Computed values

| formula | space group | case | functional | remark | result |
|---|---|---|---|---|---|
| monoclinic W₂ZnMgO₈ | P2, monoclinic | +1.2% uniaxial strain along [001] | HSE06@PBE | - | calculated band gap 4.96 eV |
| monoclinic CdMg₅O₆ | P2/m, monoclinic | on the lattice of Mg5ZnO6 | DFT-PBE | - | hole mass (harmonic mean over directions) 1.108 m_e |
| tetragonal ordered Ga₀.₅Al₀.₅P | P-4m2, tetragonal | - | DFT-PBE | without LO-TO splitting | highest zone-center phonon frequency 423 cm⁻¹ |
| Pb2HfSnS6 | Pmm2 | - | PET-OMat-S (machine-learned potential) | - | volume 27.4 Å³ per atom |